First-principles data

Compound; Symmetry; Case; Theory; Remark; Result
HF-modified (0.7 nm⁻²) reconstructed a-SiO2 surface with free OH; -; recoil ejection of SiF(OH) from the surface, SiF(OH) recoiling as a unit along the outward normal, bound to the surface by 2 Si–O bonds, its Si initially 1.39 Å below the uppermost atom, 1.45 nm² supercell at 0 K; HSE06 on r2SCAN geometries; "not checked against measurements; a learned potential made the glass"; frozen-atom removal energy (to take neutral SiF(OH) far away with every atom frozen) 10.80 eV
Ru(0001), with a quarter layer of O in hcp hollows (2×2); -; "band of the rock of CH3 bonded to three Ru (the higher in wavenumber of 2 such; one mode per cell) at the reacting site after the step AlMe3 → AlMe2* + Me*, in-plane cell area of 1.0 nm²"; r2SCAN+rVV10; "not checked against measurements; the product may have lower forms"; infrared intensity (per cell, field normal to the surface) 0.0 km/mol
an O vacancy with added N near the interface of amorphous Al2O3 on ZnO(11-20); -; 0.5 Å into the amorphous Al2O3 from interface 1; HISS; "one site in one model; a lower structure may be missing; not checked against measurements"; binding energy (positive if bound) relative to a free N atom (Fermi level at the CBM of ZnO) 5.31 eV
amorphous ternary oxide containing indium and zinc in a mole ratio of 1 to 3; -; "In atom (with a share of the trapped electrons; neighbours O at 2.19, 2.23, 2.28, 2.35 and 2.39 Å; nearest metal Zn at 2.67 Å; 1.93 Å from the defect) at an O vacancy holding one H (charge -1; as H on metal; the missing O was bonded to 2 In and 2 Zn; nearest metals Zn at 1.9 Å, In at 1.9 Å, Zn at 2.1 Å, In at 2.4 Å and Zn at 2.7 Å)"; HSE06 on r2SCAN geometries; "such values missed their lab check, which had only other elements; a learned potential made the glass; it may ionize in a larger cell; metals trap two of the electrons, and in HSE06 such forms are almost never as stable as charge +1"; "quadrupole coupling C_Q of ¹¹⁵In -293 MHz; field-gradient asymmetry η 0.57"
a-InGaZnO (In:Ga:Zn = 3:1:1); -; "O atom (bonded to 3 In; 3.68 Å from the defect) at interstitial H (charge -1; as a hydroxyl; nearest metals Zn at 2.4 Å, In at 2.6 Å, Ga at 2.6 Å, In at 2.7 Å and In at 2.9 Å)"; r2SCAN; "not checked against measurements; a learned potential made the glass; metals trap two of the electrons, and in HSE06 such forms are almost never as stable as charge +1; includes a lasting rearrangement of the glass; without the cell's charged background, about 0.2 eV higher per unit of positive charge; with the core hole its sign may differ"; "initial-state O 1s binding-energy shift (relative to its element's mean in the defect-free film) -0.57 eV; initial-state O 1s binding-energy shift (relative to the same atom without the defect) -0.02 eV"
Mo atom inserted into amorphous Al2SiO5; -; defect charge +2, EF at mid-gap, mean over cells (lowest-energy site in each); DD-PBE0 on r2SCAN geometries; "not checked against measurements; a learned potential made the glass"; solution energy (against a free Mo atom) -3.97 eV
clean AlN(10-10) surface; -; ordered monolayer of the phosphonic acid C12H11O3P (R-PO(OH)2 → RPO3H* + H*, R = biphenyl-4-yl, H* on a surface anion), molecular coverage 4.32 nm⁻², 2 per periodic cell; rev-vdW-DF2; "this kind of calculation missed its lab check; such changes were mostly too negative; protons moved, so the layer isn't quite the equation's product; the molecules pull a cation off the surface, and may etch it"; change in work function on coating (the step in the vacuum level, with no band bending) -1.46 eV
the reaction TiCpCl3* + H* → TiCl3* + CpH* on Si-terminated C54-TiSi2(111) precovered with 13.9 H per nm²; -; 1.36 nm² cell; RPBE//rev-vdW-DF2; "the surface itself rearranges; the barrier may be too high, as the path starts above the reactants' lowest state; the layer rearranges into a higher form than its reference, and a lower one may exist; may include a further rebuilding of the surface; only an estimate, as no saddle converged; further bonds break past the saddle"; activation barrier from the separately adsorbed reactants 4.56 eV
4H-SiC; -; O_i-Si_C, 4H polytype, charge -1, spin 1/2, on the hexagonal site of C, about Cs symmetry, nucleus: Si with 1 O at 1.82 Å, 3 C at 1.89 to 1.90 Å and 1 Si at 2.24 Å, 2.24 Å from the atom with the most spin; HSE06; "this charge is never the stable one; the isotropic part lacks core polarization"; "principal ²⁹Si hyperfine value (smallest in size) -44.9 MHz; principal ²⁹Si hyperfine value (middle in size) -47.9 MHz; principal ²⁹Si hyperfine value (largest in size) -114 MHz"
elementary step *Al(C2H5)2(acac) → *Al(C2H5)2 + *acac on the Al/Ru termination of RuAl(110); -; acac: acetylacetonate; rev-vdW-DF2; this method puts whole depositions too far uphill; reaction energy (each species adsorbed separately) 0.59 eV
InP; #216; Si substituting for P at the P-core 60° perfect dislocation, Burgers vector 1/2⟨110⟩, line along ⟨110⟩, glide plane (111), core structure: glide set, with a 5/7 ring and a single period, one defect per 16.7 Å of line; dielectric-dependent r2SCAN hybrid on r2SCAN geometries; "the same calculation in r2SCAN missed its lab check in Si; includes the potential of a charged line, which depends on the cell"; binding energy to the dislocation (positive if they attract, Fermi level 63% of the way up the gap, charge +1 at the core and -1 in the bulk) 1.20 eV
a-InGaZnO (In:Ga:Zn = 4:1:1); -; "In atom (bonded to 5 O; 3.90 Å from the defect) at an O vacancy with one H 2.9 Å away (charge -1; as H on metal; the missing O was bonded to 3 In and 1 Zn; the metals nearest to the vacant site are In at 1.9 Å, In at 2.1 Å, Zn at 2.2 Å, In at 2.2 Å and In at 3.6 Å)"; r2SCAN; "not checked against measurements; a learned potential made the glass; it may ionize in a larger cell; metals trap two of the electrons, and in HSE06 such forms are almost never as stable as charge +1; without the cell's charged background, about 0.2 eV higher per unit of positive charge; with the core hole its sign may differ"; "initial-state In 1s binding-energy shift (relative to its element's mean in the defect-free film) 0.31 eV; initial-state In 1s binding-energy shift (relative to the same atom without the defect) -0.02 eV"
reaction MoCp(CO)2(NO)* → Mo(cyclo[CCHCHCHCH])(CO)2(NO)* + H* on Mo(111); -; -; optB88-vdW//rev-vdW-DF2; "the same calculation in rev-vdW-DF2 missed its lab check; an adsorbate's ring lies on the surface, and has nearly left its metal; the barrier may be too low, as DFT didn't follow the whole path; it probably has a faster way to split"; activation barrier from the adsorbed reactant 1.03 eV
polar orthorhombic HfO2 doped with 3.12% Ca (cation-site basis) with both compensating (1.56%) and uncompensated (3.12%) vacancies on the O sites; -; cell and ions relaxed to zero stress, single Hf31CaO61 SQS cell, single-domain state, 1 along the long axis, 3 along P measured from the fluorite phase; r2SCAN+rVV10; not checked against measurements; "piezoelectric constant e33 -1.49 C/m²; piezoelectric constant e31 -1.28 C/m²; piezoelectric constant e32 -1.35 C/m²; piezoelectric constant e15 -0.19 C/m²; piezoelectric constant e24 0.56 C/m²"
GaN(0001) (initially 0.75 ML NH2 + 0.25 ML NH3 filling the Ga top sites) with 5.7 Cl atoms per nm² in place of NH2; -; removal of one surface atom as GaCl3(g), surface area of 1.05 nm² per cell; RPBE//r2SCAN+rVV10; "not checked against measurements; an upper bound; the polar slab has an unscreened field"; removal energy (at the easiest site found, with any ligands taken from the surface) 3.18 eV
Si(100)-2×1 fully covered by Br-Si-Si-Br dimers; -; one impact of a neutral 25 eV Ne atom, normal incidence, impact parameter 0.93 Å to Br (2.1 Å above the top) and 0.70 Å to Si (at the top), slab at 0 K; r2SCAN+rVV10 on r2SCAN geometries; "not checked against measurements; one trajectory, not a mean"; lasting energy change (of the relaxed slab and whatever left it, at rest, over the untouched slab and the free projectile) 5.26 eV